crystal & symmetry & system & method & remark & average electron effective mass [m0] \\
\hline
SrV$_2$O$_5$ & Pmmn, orthorhombic & - & r²SCAN & doubtful & 2.13 \\
Zr$_3$Pd$_4$As$_4$ & I$\bar{4}$2m, tetragonal & - & HLE16 & - & 0.53 \\
KYHfTiO$_6$ & F$\bar{4}$3m, cubic & - & vdW-DF & - & 0.52 \\
silane (SiH$_4$) & I$\bar{4}$3m, cubic & - & LDA & - & 0.77 \\
KNbO3 & Pm-3m & - & HSE06 & - & 0.40 \\
Rb$_2$CaSe$_2$O$_8$ & R$\bar{3}$m, rhombohedral & - & GLLB-SC & - & 0.62 \\
lutetium pyrosilicate (Lu$_2$Si$_2$O$_7$) & Fd$\bar{3}$m, cubic & on the lattice of Sc2Si2O7 & r²SCAN & - & 1.14 \\
In$_2$Ga$_5$P$_7$ & R3m, rhombohedral & - & GGA-PBEsol & - & 0.16 \\